compound & space group & system & observed & functional & result \\
\hline
niobium arsenide & I41md & +1.8% shear deformation between [100] and [001] & - & N12 & energy relative to the unstrained structure 1.388 meV atom⁻¹; tangential stress 1.596 GPa \\
hexagonal cadmium sulfide & - & - & band gap 2.45 eV (wurtzite) & HSE06 hybrid DFT & calculated lowest direct bandgap 2.208 eV \\